Simulation summary

* orthorhombic B4PAsSb2 (space group Amm2), +1.5% biaxial strain in the (010) plane: r²SCAN average volume per atom 15.7 A^3/atom
* tetragonal MgAg2GeS4 (space group I-4): SG4 conduction-band effective mass 0.18 m_0
* IrN2 (space group P21/c), -0.75% uniaxial strain along [100]: B3LYP+SOC ΔE vs. the undeformed cell 1.218 meV atom⁻¹, uniaxial stress (+ tensile, − compressive) -5.558 GPa
* ZrAuCuZn (space group F-43m): PET-OMat-S (machine-learned potential) bulk modulus B 126 GPa
* rhombohedral Cs4BeBi2 (space group R-3m): PET-OMat-S+D3(BJ) (machine-learned potential) (remark: without LO-TO splitting) ω_max(Γ) 644 cm-1
* cubic VMn2Al (space group Fm-3m): r2SCAN+rVV10 (remark: doubtful) enthalpy of formation -0.39 eV/atom
* hexagonal Zr4ZnSiC2 (space group P-6m2): GGA-PBEsol mass density 6.187 g cm⁻³, mean nearest-neighbor separation 2.435 Å, cell length a 3.287 Å, lattice parameter c 13.84 Å, average distance from the Zn site to its 12 nearest neighbors 3.123 Å
* MgBr2 (space group I-42d), on the lattice of MgCl2: HISS calculated smallest direct gap 5.977 eV [measured: unstrained MgBr2 (P-3m1): band gap = 8.2 eV]
* tetragonal Sr2NbO4 (space group I4/mmm): TM calculated band gap Eg 0.00 eV
* trigonal Ba2ZnH6 (space group P-3m1), +1.2% biaxial strain in the (0001) plane: GGA-PBEsol (remark: without LO-TO splitting) ω_max(Γ) 1184 cm-1
* Pb4SSe2Te (space group P4/mmm), +0.5% biaxial strain in the (001) plane: r²SCAN (remark: without LO-TO splitting) ω_max(Γ) 180 cm-1
* monoclinic PbCdBr2I2 (space group C2/m), +1.12% shear strain between [010] and [001]: GW (G0W0@HSE06) calculated band gap Eg 4.23 eV
* monoclinic Cd2Hg2S3Te (space group Pc): PET-OMat-S (machine-learned potential) transverse elastic wave velocity in the polycrystal 1.552 km s⁻¹, Debye temperature derived from elastic moduli 169.4 K
* tetragonal Al4PAs2Sb (space group I-4), on the lattice of Ga4PAs2Sb: r²SCAN calculated smallest direct gap 1.443 eV
* monoclinic Cu2CdGeS3Te (space group Cm): r²SCAN avg. distance from Cu to its 4 NNs 2.378 Å
* orthorhombic Ta5Rh (space group Cmmm): r²SCAN mass density 16.23 g cm⁻³, mean nearest-neighbor separation 2.774 Å, cell length a 4.644 Å, b lattice parameter 13.60 Å, lattice parameter c 3.264 Å, average distance from the Rh site to its 8 nearest neighbors 2.800 Å